Computed values

W$_2$MoSe$_3$Te$_3$, 2D form
functional: PBE
remark: doubtful
CBM depth below vacuum: 4.1 eV

Na2Li2TeSe (space group R3m), (11-20) surface, 7.1 Å film
functional: PBEsol+D3(BJ)
CBM depth below vacuum: 2.4 eV